Simulation summary

When tetrakis(dimethylamido)hafnium adsorbed on a full inhibitor layer of butyltrihydroxysilane (bound by Si(nBu)(OH)3 + OH* → SiC4H11O3* + H2O; 4.2 per nm²), less one molecule per cell, on amorphous HfO2 with 6.7 OH per nm² (1.19 nm² cell) is calculated with optB88-vdW//r²SCAN+rVV10 (remark: not checked against measurements; one patch of a glass that a learned potential made; the reference layer relaxed to a lower form), the E$_{ads}$ of the molecule (negative = bound) is -1.23 eV.